Calculated properties

monoclinic Ga6ScTi5 [C2/m] by r²SCAN → average Bader charge of Sc 1.30 e, average Bader charge of Ti 0.96 e, average Bader charge of Ga -1.02 e
orthorhombic Br5Na2Tl [Cmcm] by r²SCAN+rVV10 → average Bader charge of Na 0.88 e, average Bader charge of Tl 1.15 e, average Bader charge of Br -0.58 e
orthorhombic Ba2Pt3Zn5 [Ibam] by r²SCAN → average Bader charge of Ba 1.29 e, average Bader charge of Pt -1.16 e, average Bader charge of Zn 0.18 e
Sc4Ni2InSi4 [C2/m] by r²SCAN → average Bader charge of Sc 1.52 e, average Bader charge of Ni -0.73 e, average Bader charge of In -0.51 e, average Bader charge of Si -1.03 e
monoclinic Ba3O12Re2SrYb2 [Cm] by r²SCAN → average Bader charge of Ba 1.58 e, average Bader charge of Sr 1.65 e, average Bader charge of Yb 1.97 e, average Bader charge of Re 2.64 e, average Bader charge of O -1.30 e
orthorhombic CaGe3Sr [Cmcm] by r²SCAN → average Bader charge of Sr 1.39 e, average Bader charge of Ca 1.36 e, average Bader charge of Ge -0.92 e
Ni3CuGa2 [P-3m1] by r²SCAN → average Bader charge of Ni -0.25 e, average Bader charge of Cu 0.02 e, average Bader charge of Ga 0.36 e
tetragonal Co7Hf [P4/mmm] by r²SCAN → average Bader charge of Hf 1.45 e, average Bader charge of Co -0.21 e